Computed values

compound, system, method, isotropic ¹³C hyperfine coupling constant [MHz], axial component b of the carbon-13 hyperfine tensor (A∥ = a + 2b) [MHz], net unpaired spin inside the atomic Voronoi polyhedron [electrons], s contribution to the site's PAW-sphere spin magnetisation [electrons]
4H-silicon carbide, "carbon-on-silicon antisite complexed with interstitial carbon, 4H polytype, charge +1, spin 1/2, on the quasi-cubic site of Si, about Cs symmetry, nucleus: C with 1 C at 1.52 Å and 3 Si at 1.88 to 1.98 Å, 1.52 Å from the atom with the most spin, mean of 2 alike", HSE06, -14.9, 3.54, 0.030, -0.002